[r2SCAN ΔSCF on r2SCAN+rVV10 geometries] hydroxylated wurtzite ZnO(0001), with 5.6 bridging OH per nm², surface Zn atom (bonded to 4 O; 1.3 Å below the adsorbate-free surface's top heavy atom; one of 3 alike) beside intact adsorbed Mo(CO)6, coverage 0.92 per nm² (remark: its lab check passed, but had no case like this; the slab has an unscreened polarization field; a bond of the surface opens): relaxation contribution to the Zn 2p3/2 chemical shift with respect to the substrate peak = 0.26 eV
[DD-PBE0 on HSE06 geometries] HfZrO4 in Pc, Al on Zr's site next to F on O's site, polar orthorhombic phase, Hf and Zr in alternate (001) planes, charge +1, spin 1/2, on the O site with 2 Hf and 1 Zr at a mean 2.11 Å, about C1 symmetry, nucleus: O with 1 Al at 1.89 Å, 1 Hf at 2.30 Å and 1 Zr at 2.60 Å, with the most spin (remark: a lower, rearranged state exists): isotropic part of the ¹⁷O hyperfine tensor = -46.9 MHz, anisotropic part b of the ¹⁷O hyperfine interaction (A∥ = a_iso + 2b) = -107 MHz, ¹⁷O NQCC = -10.9 MHz, N↑ − N↓ in the atom's Voronoi cell = 0.690 electrons
[HSE06] substitutional N on an O site with added H near the amorphous HfO2/amorphous InGaZn4O7 interface, 6.7 Å into the amorphous InGaZn4O7 from interface 1 (remark: one site in one model; one charge is only metastable; the glass itself may hold the carrier; the passivant doesn't stay bonded at the defect; includes a wider rearrangement of the stack; an unsure charge correction; its depth differs with its charge; this method missed its lab check): +5/+4 trap level above the valence band edge of amorphous InGaZn4O7 = 3.14 eV
[HSE06 on r2SCAN geometries] amorphous oxide with a metal composition of In:Ga:Zn = 1:3:6, H atom (of a hydroxyl; nearest O at 0.982 and 1.95 Å; its O has Zn at 2.03 Å (which has 5 O), Zn at 2.19 Å (4 O), In at 2.28 Å (6 O)) at an O vacancy holding two H (charge +2; as one H on metal and a hydroxyl; the missing O was bonded to 2 Ga and 1 Zn; nearest metals Ga at 1.8 Å, Ga at 1.9 Å, Zn at 2.6 Å, Zn at 3.2 Å and Ga at 3.4 Å) (remark: such values missed their lab check, which had only other elements; a learned potential made the glass): C_Q (e²qQ/h) of ²H = 0.246 MHz, η_Q = 0.03
[rev-vdW-DF2//r2SCAN+rVV10] 4H-SiC(000-1) with a full H monolayer on the surface C atoms, after 9.2 nm⁻² of the H have been replaced by Br, reaction H(surface) + 1/2 Br2(g) → Br(surface) + 1/2 H2(g), 0.98 nm² cell (remark: r2SCAN+rVV10 missed its lab check on metals; a rebuilt layer, which a real surface needn't reach; on the hexagonally stacked one of this polytype's two terraces): mean energy of reaction for building up this coverage from zero = 0.70 eV
[LAK on r2SCAN+rVV10 geometries] γ-InSe (R3m) doped with As on 2% of the Se sites (3.4×10²⁰ cm⁻³), bulk layered crystal, periodic array of neutral dopants, site beside 3 In (in its layer's lower half, along z), at the undoped r2SCAN+rVV10 lattice, site symmetry 3m, no spin-orbit coupling (remark: not checked against measurements): theoretical band gap E_g of the undoped host = 1.152 eV
[rev-vdW-DF2] amorphous InGaZnO4 with 6.9 OH per nm², band of the bend of OH bonded to Ga and In (mixed with the antisymmetric deformation of SiH3 bonded to O; umbrella of SiH3 bonded to O; the higher in wavenumber of 2 such; one mode per cell) at the reacting site after the step O-H* + SiH3(NiPr2) → O-SiH3* + HNiPr2, 1.2 nm² cell (remark: not checked against measurements; one small patch, and a learned potential made the glass; the product may have lower forms): infrared intensity I_⊥ (per cell, field perpendicular to the surface plane) = 21 km/mol
[r2SCAN+rVV10] single Re atom adsorbed on Rh(100) (remark: the program warned about an electronic state): nearest-neighbor Rh distance at the saddle point of the minimum-barrier hop = 2.24 angstrom, height h at the TS of the most favorable hop, above the top atom of the clean surface = 1.69 angstrom, net Bader charge at the saddle point of the lowest-energy hopping path = 0.35 e, magnitude of the adatom's Hirshfeld spin moment at the transition state of the lowest-barrier hop = 1.79 μB
[RPBE on rescaled rev-vdW-DF2 geometries] subsurface interstitial O under the Ir(100) surface, 1.7 O atoms/nm², most stable site 2.15 to 4.3 Å deep (remark: the same calculation in rev-vdW-DF2 missed its lab check on pure metals; the real surface reconstructs, unlike this one): ΔE_abs of O vs. gas-phase H2O − H2 (negative = exothermic) = 4.92 eV, energy relative to the O adatom = 4.21 eV
[PBEsol ΔSCF on r2SCAN geometries] monoclinic ZrO2 in P21/c, C on O's site next to Sr on Zr's site, charge 0, on the O site with 3 Zr at 2.05 to 2.16 Å, atom: Zr with 6 O at 1.96 to 2.33 Å and 1 C at 2.18 Å, 2.2 Å from the defect (remark: such values missed their lab check, which had only other elements): Zr 3d BE shift vs. pristine crystal = -0.79 eV
[r2SCAN] amorphous In-Ga-Zn oxide (In:Ga:Zn = 2:1:3), In atom (bonded to 6 O; 3.49 Å from the defect) at interstitial H (charge -1; as H on metal; nearest metals Zn at 1.6 Å, Zn at 1.7 Å, Zn at 2.8 Å, Zn at 2.8 Å and Ga at 3.0 Å) (remark: such values missed their lab check, which had only other elements; a learned potential made the glass; usually not the lowest form at this charge; the sign means little, as η is near 1): ¹¹⁵In quadrupolar coupling constant C_Q = -212 MHz, η_Q = 0.91
[r2SCAN] additional C atom in a-Al60Ti40, in one cell, at the most stable site, with nearby atoms Al 2.04, Ti 2.06, Ti 2.06, Al 2.08, Ti 2.19, Ti 2.23 Å away (remark: a learned potential made the glass): lowest of the three C vibrational frequencies with host atoms fixed = 489 1/cm, frequency of the second-lowest of the three carbon vibrational modes with the host held fixed = 566 1/cm, ω_max of the three C vibrational modes in the frozen-host approximation = 611 1/cm